Calculated properties

In2Ga2AlAs5 (space group R3m), under uniaxial strain of +0.5% in the [11-20] direction by PBEsol -> strain energy per atom 0.146 meV/atom, applied uniaxial stress (σ > 0 for tension) 0.424 GPa
TiTaSi2 (space group R-3m), +1% biaxial strain in the (0001) plane by MACE-MPA-0 (machine-learned potential) -> strain energy per atom 1.627 meV/atom, average of the two in-plane principal stresses (tension taken as positive) 1.587 GPa
PtCu2Al3 (space group P4/mmm), +1.12% shear strain between [001] and [100] by EAM (force field) -> strain energy per atom 0.249 meV/atom, shear stress τ 0.481 GPa
Zn2SeS (space group P-4m2), -1% biaxial strain in the (001) plane by Stillinger-Weber (force field) -> strain energy per atom 1.374 meV/atom, average of the two in-plane principal stresses (tension taken as positive) -1.031 GPa
Ta3SbO10 (space group Pm), +2.25% strain along the [010] axis, no transverse cell relaxation by PBE -> strain energy per atom 12.97 meV/atom, applied uniaxial stress (σ > 0 for tension) 13.18 GPa
GeSb2STe3, 2D form, uniaxial strain of +3% in the sheet plane, transverse to the shortest primitive vector by PBEsol -> strain energy per atom 4.358 meV/atom, uniaxial membrane stress (negative in compression) 2.338 N/m
LaScB2O6 (space group R-3), +1.5% strain along the [11-20] axis, no transverse cell relaxation by vdW-DF-C09 -> strain energy per atom 2.268 meV/atom, applied uniaxial stress (σ > 0 for tension) 4.088 GPa
WZ gallium arsenide, under biaxial strain of -1.5% in the (0001) plane by PBEsol+D3 -> strain energy per atom 5.633 meV/atom, average of the two in-plane principal stresses (tension taken as positive) -2.705 GPa
Al3PAsSb (space group P3m1), biaxially strained by -4.5% in the (0001) plane, cell otherwise fixed by r2SCAN -> strain energy per atom 58.95 meV/atom, average of the two in-plane principal stresses (tension taken as positive) -9.549 GPa
CuAu-I ordered GaInAs2, under biaxial strain of -1% in the (001) plane by PBEsol -> strain energy per atom 1.484 meV/atom, average of the two in-plane principal stresses (tension taken as positive) -0.919 GPa
InGaMgO4 (space group R3m), -3% biaxial strain in the (0001) plane by PBEsol -> strain energy per atom 19.74 meV/atom, average of the two in-plane principal stresses (tension taken as positive) -9.228 GPa
wurtzite-derived zinc silicon nitride, under uniaxial strain of +3% in the [010] direction by PET-OMAD-S (machine-learned potential) -> strain energy per atom 7.943 meV/atom, applied uniaxial stress (σ > 0 for tension) 8.038 GPa